Simulation summary

## TaN(001)/amorphous Al<sub>2</sub>O<sub>3</sub>/TaN(001), Al atom (bonded to 5 O at 1.84 to 2.15 Å and 1 N at 2.00 Å; 1.9 Å into the amorphous Al2O3 from the electrode's outer plane) in a stack
r2SCAN ΔSCF results
remark: atoms' shifts narrowly missed their lab check; one small model of the interface; the stack has a lower, rebuilt form; the oxide's binding energies are probably too high
core-level Al 2p binding energy (from the Fermi level, calibrated to one measured line): 75.26 eV

## amorphous Al<sub>2</sub>O<sub>3</sub> MIM capacitor with Mo(110) electrodes, Al atom (bonded to 4 O at 1.70 to 1.82 Å; 5.2 Å into the amorphous Al2O3 from the electrode's outer plane) in a stack
LAK ΔSCF on r2SCAN geometries results
remark: atoms' shifts narrowly missed their lab check; one small model of the interface; the stack has a lower, rebuilt form; the oxide's binding energies are probably too high
core-level Al 2p binding energy (from the Fermi level, calibrated to one measured line): 75.01 eV